Computed values

* PdIr7Si4 (I-42m): r2SCAN meta-GGA elastic modulus C33 472.2 GPa, elastic modulus C44 41.39 GPa, ν_VRH 0.372, longitudinal wave velocity of the polycrystalline aggregate 4.944 km/s, v_t (polycrystal) 2.231 km/s, Debye temperature derived from elastic moduli 305.3 K